| Formula | System | Theory | Remark | ⁷¹Ga QCC magnitude (C_Q), avg. of 8 sites where the metal is Ga [MHz] | Smallest magnitude of the ⁷¹Ga quadrupole coupling constant C_Q over 8 sites where the metal is Ga [MHz] | ⁷¹Ga nuclear quadrupole coupling constant C_Q (largest absolute value, 8 sites with Ga in that position) [MHz] | 1σ width of the distribution of ⁷¹Ga quadrupolar coupling magnitudes C_Q over 8 sites where that atom is gallium [MHz] | Average magnitude of ⁷¹Ga C_Q in GaO_3H_1 environments (4 sites) [MHz] |
|---|---|---|---|---|---|---|---|---|
| InGaZnO4 (amorphous, low density, 5.53 g/cm³) | nearest metal to an H on metal at interstitial H (charge -1) | LAK on r²SCAN geometries | such values missed their lab check; a learned potential made the glass; most sites include a lasting rearrangement of the glass; most sites probably have a lower form | 22.6 | 7.5 | 34.0 | 9.6 | 30.3 |